Calculations on a-(In2O3)0.664(Al2O3)0.206(ZnO)0.131 with r²SCAN+rVV10 (remark: a learned potential made the glass; this method failed its lab check; its conductivities tend to be low) yield a kAF (T = 600 K) of 0.886 W/(m K).
Calculations on a-Si0.58Al0.42O0.77N0.68 with r²SCAN+rVV10 (remark: a learned potential made the glass; this method failed its lab check; its conductivities tend to be low) yield a kAF (T = 100 K) of 0.507 W/(m K), a kAF (T = 150 K) of 0.804 W/(m K), a kAF (T = 200 K) of 1.03 W/(m K), a kAF (T = 250 K) of 1.20 W/(m K), a kAF (T = 400 K) of 1.49 W/(m K) and a kAF (T = 500 K) of 1.58 W/(m K).
Calculations on a-(HfO2)0.701(Y2O3)0.299 with r²SCAN+rVV10 (remark: a learned potential made the glass; this method failed its lab check; its conductivities tend to be low) yield a kAF (T = 600 K) of 0.998 W/(m K).
With r²SCAN+rVV10, we obtain for a-HfO2–TeO2 (10 mol% HfO2, 90 mol% TeO2) (remark: a learned potential made the glass; this method failed its lab check; its conductivities tend to be low) a kAF (T = 100 K) of 0.285 W/(m K), a kAF (T = 150 K) of 0.364 W/(m K), a kAF (T = 200 K) of 0.420 W/(m K), a kAF (T = 250 K) of 0.460 W/(m K), a kAF (T = 400 K) of 0.527 W/(m K) and a kAF (T = 500 K) of 0.549 W/(m K).
Calculations on a-(ZrO2)0.581(Bi2O3)0.163(TiO2)0.256 with r²SCAN+rVV10 (remark: a learned potential made the glass; this method failed its lab check; its conductivities tend to be low) yield a kAF (T = 600 K) of 0.932 W/(m K).
Calculations on a-Al2O3–B2O3 (60 mol% Al2O3, 40 mol% B2O3) with r²SCAN+rVV10 (remark: a learned potential made the glass; this method failed its lab check; its conductivities tend to be low) yield a kAF (T = 600 K) of 1.29 W/(m K).
With r²SCAN+rVV10, we obtain for a-(In2O3)0.626(SiO2)0.276(GeO2)0.098 (remark: a learned potential made the glass; this method failed its lab check; its conductivities tend to be low) a kAF (T = 600 K) of 0.770 W/(m K).
Calculations on amorphous As5Se68S27 with r²SCAN+rVV10 (remark: a learned potential made the glass; this method failed its lab check; its conductivities tend to be low) yield a kAF (T = 600 K) of 0.128 W/(m K).
With r²SCAN+rVV10, we obtain for a-SnO2–Ga2O3–In2O3 (50.7 mol% SnO2, 24.6 mol% Ga2O3, 24.6 mol% In2O3) (remark: a learned potential made the glass; this method failed its lab check; its conductivities tend to be low) a kAF (T = 100 K) of 0.438 W/(m K), a kAF (T = 150 K) of 0.580 W/(m K), a kAF (T = 200 K) of 0.679 W/(m K), a kAF (T = 250 K) of 0.749 W/(m K), a kAF (T = 400 K) of 0.858 W/(m K) and a kAF (T = 500 K) of 0.891 W/(m K).
With r²SCAN+rVV10, we obtain for amorphous Nb69Ta18Ti13 oxide (remark: a learned potential made the glass; the cells have voids; this method failed its lab check; its conductivities tend to be low) a kAF (T = 100 K) of 0.392 W/(m K), a kAF (T = 150 K) of 0.533 W/(m K), a kAF (T = 200 K) of 0.631 W/(m K), a kAF (T = 250 K) of 0.702 W/(m K), a kAF (T = 400 K) of 0.820 W/(m K) and a kAF (T = 500 K) of 0.859 W/(m K).
Calculations on a-(SiO2)0.83(ZnO)0.17 with r²SCAN+rVV10 (remark: a learned potential made the glass; the cells have voids; this method failed its lab check; its conductivities tend to be low) yield a kAF (T = 600 K) of 0.981 W/(m K).
Calculations on a-(HfO2)0.628(Bi2O3)0.163(SiO2)0.209 with r²SCAN+rVV10 (remark: a learned potential made the glass; this method failed its lab check; its conductivities tend to be low) yield a kAF (T = 100 K) of 0.329 W/(m K), a kAF (T = 150 K) of 0.446 W/(m K), a kAF (T = 200 K) of 0.534 W/(m K), a kAF (T = 250 K) of 0.598 W/(m K), a kAF (T = 400 K) of 0.701 W/(m K) and a kAF (T = 500 K) of 0.733 W/(m K).
Calculations on a-Si0.78Al0.22O0.45N0.96 with r²SCAN+rVV10 (remark: a learned potential made the glass; this method failed its lab check; its conductivities tend to be low) yield a kAF (T = 600 K) of 1.62 W/(m K).
With r²SCAN+rVV10, we obtain for amorphous Ca36Al33Si31 oxide (remark: a learned potential made the glass; this method failed its lab check; its conductivities tend to be low) a kAF (T = 600 K) of 1.06 W/(m K).
Calculations on a-Ge23Si5Te62Se10 (at.%) with r²SCAN+rVV10 (remark: a learned potential made the glass; this method failed its lab check; its conductivities tend to be low) yield a kAF (T = 600 K) of 0.121 W/(m K).
Calculations on amorphous Sb23As17P9Se51 with r²SCAN+rVV10 (remark: a learned potential made the glass; this method failed its lab check; its conductivities tend to be low) yield a kAF (T = 600 K) of 0.161 W/(m K).
Calculations on a-(HfO2)0.545(La2O3)0.201(Al2O3)0.097(ZrO2)0.156 with r²SCAN+rVV10 (remark: a learned potential made the glass; this method failed its lab check; its conductivities tend to be low) yield a kAF (T = 600 K) of 0.907 W/(m K).
Calculations on a-As38Sb23Te39 (at.%) with r²SCAN+rVV10 (remark: a learned potential made the glass; this method failed its lab check; its conductivities tend to be low) yield a kAF (T = 600 K) of 0.141 W/(m K).
Calculations on a-(SiO2)0.61(Al2O3)0.22(TiO2)0.171 with r²SCAN+rVV10 (remark: a learned potential made the glass; this method failed its lab check; its conductivities tend to be low) yield a kAF (T = 600 K) of 1.21 W/(m K).
Calculations on a-ZrO2–SiO2–TeO2 (21 mol% ZrO2, 10 mol% SiO2, 69 mol% TeO2) with r²SCAN+rVV10 (remark: a learned potential made the glass; this method failed its lab check; its conductivities tend to be low) yield a kAF (T = 100 K) of 0.295 W/(m K), a kAF (T = 150 K) of 0.384 W/(m K), a kAF (T = 200 K) of 0.446 W/(m K), a kAF (T = 250 K) of 0.491 W/(m K), a kAF (T = 400 K) of 0.563 W/(m K) and a kAF (T = 500 K) of 0.587 W/(m K).
With r²SCAN+rVV10, we obtain for a-(In2O3)0.212(ZnO)0.303(GeO2)0.255(SnO2)0.23 (remark: a learned potential made the glass; this method failed its lab check; its conductivities tend to be low) a kAF (T = 100 K) of 0.427 W/(m K), a kAF (T = 150 K) of 0.552 W/(m K), a kAF (T = 200 K) of 0.634 W/(m K), a kAF (T = 250 K) of 0.691 W/(m K), a kAF (T = 400 K) of 0.778 W/(m K) and a kAF (T = 500 K) of 0.804 W/(m K).
With r²SCAN+rVV10, we obtain for a-(ZrO2)0.81(SrO)0.19 (remark: a learned potential made the glass; this method failed its lab check; its conductivities tend to be low) a kAF (T = 100 K) of 0.454 W/(m K), a kAF (T = 150 K) of 0.630 W/(m K), a kAF (T = 200 K) of 0.753 W/(m K), a kAF (T = 250 K) of 0.838 W/(m K), a kAF (T = 400 K) of 0.968 W/(m K) and a kAF (T = 500 K) of 1.01 W/(m K).
With r²SCAN+rVV10, we obtain for a-Al0.62Si0.3Ba0.08O0.91N0.47 (remark: a learned potential made the glass; this method failed its lab check; its conductivities tend to be low) a kAF (T = 600 K) of 1.36 W/(m K).
With r²SCAN+rVV10, we obtain for a-Ge21As28Te29Se22 (at.%) (remark: a learned potential made the glass; this method failed its lab check; its conductivities tend to be low) a kAF (T = 100 K) of 0.127 W/(m K), a kAF (T = 150 K) of 0.133 W/(m K), a kAF (T = 200 K) of 0.136 W/(m K), a kAF (T = 250 K) of 0.137 W/(m K), a kAF (T = 400 K) of 0.139 W/(m K) and a kAF (T = 500 K) of 0.139 W/(m K).